Relaxed structures from a DFT study of the reaction RhCl3* → RhCl2* + Cl* on Rh(111) precovered with 9.9 O per nm²

They can include metastable forms and reference structures, such as a clean host or a free molecule. Learned potentials proposed many of the starting structures, and made any amorphous part.

A slab (O10Rh64), relaxed in rev-vdW-DF2 with the first 32 atoms held:
74
Lattice="10.7803 0 0 -5.3901 9.336 0 0 0 25" pbc="T T F"
Rh 0 1.556 6
Rh 2.695 1.556 6
Rh 5.39 1.556 6
Rh 8.085 1.556 6
Rh -1.347 3.89 6
Rh 1.347 3.89 6
Rh 4.043 3.89 6
Rh 6.738 3.89 6
Rh -2.695 6.224 6
Rh 0 6.224 6
Rh 2.695 6.224 6
Rh 5.39 6.224 6
Rh -4.043 8.558 6
Rh -1.348 8.558 6
Rh 1.348 8.558 6
Rh 4.043 8.558 6
Rh 1.347 0.778 8.2
Rh 4.043 0.778 8.2
Rh 6.738 0.778 8.2
Rh 9.433 0.778 8.2
Rh 0 3.112 8.2
Rh 2.695 3.112 8.2
Rh 5.39 3.112 8.2
Rh 8.085 3.112 8.2
Rh -1.347 5.446 8.2
Rh 1.347 5.446 8.2
Rh 4.043 5.446 8.2
Rh 6.738 5.446 8.2
Rh -2.695 7.78 8.2
Rh 0 7.78 8.2
Rh 2.695 7.78 8.2
Rh 5.39 7.78 8.2
Rh 5.385 0.001 10.335
Rh -4.028 7.011 10.347
Rh 0.008 0.009 10.364
Rh 2.696 0.002 10.412
Rh -1.345 2.333 10.399
Rh 1.349 2.327 10.384
Rh 4.048 2.327 10.383
Rh 6.733 2.331 10.375
Rh -2.69 4.672 10.359
Rh 0.009 4.662 10.393
Rh 2.689 4.665 10.354
Rh 5.397 4.676 10.368
Rh -1.356 7.007 10.38
Rh 1.343 7 10.385
Rh 4.057 7.008 10.367
Rh 2.696 9.331 10.366
Rh 6.636 3.89 12.549
Rh 2.728 6.25 12.525
Rh 4.006 8.494 12.545
Rh 1.391 3.98 12.636
Rh 4.077 3.965 12.555
Rh 0.024 6.212 12.635
Rh 5.348 6.208 12.559
Rh -2.776 6.265 12.631
Rh -4.043 8.482 12.635
Rh 5.378 1.583 12.665
Rh 8.085 1.556 12.744
Rh -1.4 3.945 12.723
Rh -1.349 8.54 12.664
Rh 1.37 8.514 12.651
Rh 0.01 1.513 12.766
Rh 2.698 1.603 12.779
O 0.047 3.188 13.846
O 9.419 0.577 13.868
O 1.361 0.658 13.898
O 6.717 0.744 13.86
O 4.074 0.765 13.877
O 7.912 3.216 13.852
O 2.81 3.308 13.882
O -1.398 5.547 13.858
O 6.575 6.928 13.915
O 0.048 7.725 13.864
